Computed values

At the PBE level, AlGaN2 (space group P3m1) shows a bulk elastic modulus of 183 GPa.

According to LDA, cubic YGe2TaO6 (space group Fm-3m) has a mass per unit volume of 6.203 g/cm^3, a mean distance to the closest neighbouring atom of 2.158 angstrom, a lattice constant a of 8.180 angstrom and a mean Y-site bond distance (CN = 6) of 2.140 angstrom.